Simulation summary

## Zn2MgS2Se in Imm2
rev-vdW-DF2 results
remark: doubtful: it includes the strain energy of another functional's geometry
E_form: -1.02 eV atom⁻¹

## IrNiSe4 in C2/m
rVV10 results
E_form: -0.25 eV atom⁻¹

## Pb3Co2La2GeSi2 in C2
HSE06 results
E_form: -0.26 eV atom⁻¹

## TaIrRh in P63/mmc
HSE06 results
remark: doubtful: it includes the strain energy of another functional's geometry
E_form: -0.73 eV atom⁻¹

## Sn4Ge3C in Cm
r2SCAN results
E_form: 0.33 eV atom⁻¹

## LiBSe2 in I-42d
PBEsol+SOC results
remark: doubtful: it includes the strain energy of another functional's geometry
E_form: -0.56 eV atom⁻¹

## GaAlLi2Te2Se2 in P1
PBEsol results
E_form: -0.78 eV atom⁻¹

## Te4O4Se3S in Cm
MACE-MPA-0+D3(BJ) (machine-learned potential) results
E_form: -0.55 eV atom⁻¹

## In2SeS in Imm2
PET-OMAD-S+D3(BJ) (machine-learned potential) results
E_form: -0.51 eV atom⁻¹

## CaBa2F6 in Immm
r²SCAN+SOC results
remark: doubtful: it includes the strain energy of another functional's geometry
E_form: -4.16 eV atom⁻¹

## ordered Mg2Si0.25Ge0.75 in Pm-3m
vdW-DF results
E_form: -0.28 eV atom⁻¹

## PtNiRu6W4 in P1
optB88-vdW results
remark: doubtful: it includes the strain energy of another functional's geometry
E_form: 0.08 eV atom⁻¹

## Ag4TeSe5 in I4/m
HSE06 results
remark: doubtful: it includes the strain energy of another functional's geometry
E_form: -0.02 eV atom⁻¹

## AlNi2Mo in P4/mmm
LDA results
remark: doubtful: it includes the strain energy of another functional's geometry
E_form: -0.35 eV atom⁻¹

## In2Ni4PrLa in C2/m
PBEsol results
E_form: -0.42 eV atom⁻¹

## W6Co3NiAl6 in P-6
PBEsol results
E_form: 0.01 eV atom⁻¹